Within r2SCAN+D3(BJ), V substituting for Nb (site 1 of 2) in NbWS4 [Cm] (1 in 6) (remark: doubtful: the cells may be in different spin or electronic states, so their differences needn't come from the stated change) is found to have an energy of substitution of 0.2 eV.